BaClO₂Y (P4mm); HSE06; calculated band gap: 4.78 eV
BrHTeZr (R3m); HSE06+D3; calculated band gap: 2.08 eV
BaBi₂Sr₂ (P-3m1); PBEsol; calculated band gap: 0.45 eV
CuAu-ordered Ga₀.₅Al₀.₅N, at a pressure of 16 GPa; HSE06@PBE; calculated band gap: 4.63 eV
Al₄Nb₅TiW₂ (I4mm), +3.6% [110]/[001] shear strain; HSE06; calculated band gap: 0.00 eV
AuBr₂K (P6₃/mmc), fixed KAuCl₂ cell; AM05; calculated band gap: 3.33 eV
AgCdCuS₄Sn (I-4); M05-2X; calculated band gap: 3.63 eV
Au2Cu2SnSb (I4mm), -2% biaxial strain in the (001) plane; PBEsol; calculated band gap: 0.00 eV
zirconium monoxide (ZrO) (Fm-3m), fixed ZrC cell; PBEsol; calculated band gap: 0.00 eV
PbPt₂SiTi₂ (R3m), fixed Ti₂Pt₂GeSi cell; PBE0; calculated band gap: 2.00 eV
O₂Sc₆TaV (Fm-3m); PBEsol; calculated band gap: 0.00 eV
As₂HfLa (R-3m); rev-vdW-DF2; calculated band gap: 0.00 eV
ScSeCl (Pmmn); HSE06+D3; calculated band gap: 2.37 eV
Hf₃Pt₂SSe₉ (P3m1), uniaxially strained by -0.5% along [1-100]; HSE06; calculated band gap: 0.74 eV
ordered Sn₀.₅Ge₀.₅O₂ (P-42₁m); r2SCAN; calculated band gap: 1.85 eV
ordered SiTe₁.₅S₀.₅ (C2); GLLB-SC; calculated band gap: 2.36 eV
MgPb₄Se₄Te (I4/m); HSE06; calculated band gap: 1.34 eV
FNa₃Te (Pm-3m), +3.6% strain along the [111] axis, no transverse cell relaxation; SCAN0; calculated band gap: 4.12 eV
Ba₃O₉Sc₂Zr (P-3m1), ε_biax = +1.5% in the (11-20) plane; HSEsol+SOC; calculated band gap: 0.00 eV
BiCa₂InS₅ (Cmc2₁); HSE06; calculated band gap: 2.38 eV
AlAsGaSb (Pmm2); r2SCAN; calculated band gap: 0.45 eV
CHfTeZr (P-6m2); vdW-DF-C09; calculated band gap: 0.00 eV
AgCuO₂ (Pmna); HSEsol+SOC (remark: doubtful: the run may have ended in a false, metastable or unconverged electronic or spin state); calculated band gap: 0.00 eV
AgAuTeY₂ (P-6m2); HSE06; calculated band gap: 0.00 eV